DFT results

r2SCAN run on monoclinic ZrTi2NiPd3As4 (space group #6) finished: average Bader volume per Zr atom = 13.6 Å^3, average Bader volume per Ti atom = 10.6 Å^3, average Bader volume per Ni atom = 13.4 Å^3, average Bader volume per Pd atom = 17.6 Å^3, average Bader volume per As atom = 20.3 Å^3
r2SCAN run on Ca3Pt2Al2 (space group Pbcm) finished: average Bader volume per Ca atom = 14.9 Å^3, average Bader volume per Pt atom = 38.2 Å^3, average Bader volume per Al atom = 19.9 Å^3
r2SCAN run on monoclinic RaSrN4 (space group #5) finished: average Bader volume per Ra atom = 28.5 Å^3, average Bader volume per Sr atom = 17.9 Å^3, average Bader volume per N atom = 15.2 Å^3
r2SCAN run on tetragonal La2FeRuAs2O2 (space group #115) finished: average Bader volume per La atom = 19.5 Å^3, average Bader volume per Fe atom = 12.8 Å^3, average Bader volume per Ru atom = 19.1 Å^3, average Bader volume per As atom = 23.6 Å^3, average Bader volume per O atom = 13.3 Å^3
r2SCAN run on Ac4FeOS6 (space group Cm) finished: average Bader volume per Fe atom = 13.5 Å^3, average Bader volume per Ac atom = 23.7 Å^3, average Bader volume per O atom = 14.3 Å^3, average Bader volume per S atom = 29.5 Å^3
r2SCAN run on tetragonal ScIrZn2 (space group #139) finished: average Bader volume per Sc atom = 9.8 Å^3, average Bader volume per Ir atom = 22.9 Å^3, average Bader volume per Zn atom = 13.9 Å^3
r2SCAN run on orthorhombic CaBi2O5 (space group #63) finished: average Bader volume per Ca atom = 12.7 Å^3, average Bader volume per Bi atom = 16.5 Å^3, average Bader volume per O atom = 17.4 Å^3
r2SCAN+rVV10 run on trigonal Ti3Se2S4 (space group #156) finished: average Bader volume per Ti atom = 8.9 Å^3, average Bader volume per Se atom = 27.4 Å^3, average Bader volume per S atom = 25.1 Å^3
r2SCAN+rVV10 run on monoclinic Rb2KNaBr4 (space group #10) finished: average Bader volume per Rb atom = 29.0 Å^3, average Bader volume per K atom = 21.2 Å^3, average Bader volume per Na atom = 10.7 Å^3, average Bader volume per Br atom = 47.2 Å^3
r2SCAN+U run on monoclinic Ba3ZnMo2O9 (space group #5) finished: average Bader volume per Ba atom = 21.2 Å^3, average Bader volume per Zn atom = 8.7 Å^3, average Bader volume per Mo atom = 9.3 Å^3, average Bader volume per O atom = 12.4 Å^3
r2SCAN run on tetragonal Pd12InSn3 (space group #123) finished: average Bader volume per Pd atom = 16.3 Å^3, average Bader volume per In atom = 14.7 Å^3, average Bader volume per Sn atom = 15.5 Å^3
r2SCAN run on monoclinic Ba2Sr2Cu3CoO12 (space group #6) finished: average Bader volume per Ba atom = 19.5 Å^3, average Bader volume per Sr atom = 15.2 Å^3, average Bader volume per Cu atom = 7.4 Å^3, average Bader volume per Co atom = 6.6 Å^3, average Bader volume per O atom = 11.4 Å^3
r2SCAN run on TaNbIr6 (space group P4/mmm) finished: average Bader volume per Ta atom = 11.1 Å^3, average Bader volume per Nb atom = 11.0 Å^3, average Bader volume per Ir atom = 16.1 Å^3
r2SCAN+rVV10 run on monoclinic Rb3Bi2ScS6 (space group #12) finished: average Bader volume per Rb atom = 27.1 Å^3, average Bader volume per Bi atom = 22.1 Å^3, average Bader volume per Sc atom = 10.6 Å^3, average Bader volume per S atom = 31.1 Å^3
r2SCAN+rVV10 run on monoclinic KNaBeBr4 (space group #11) finished: average Bader volume per K atom = 21.8 Å^3, average Bader volume per Na atom = 10.1 Å^3, average Bader volume per Be atom = 2.1 Å^3, average Bader volume per Br atom = 40.1 Å^3
r2SCAN run on monoclinic Na2MgIrO4 (space group #10) finished: average Bader volume per Na atom = 7.6 Å^3, average Bader volume per Mg atom = 4.6 Å^3, average Bader volume per Ir atom = 12.8 Å^3, average Bader volume per O atom = 13.4 Å^3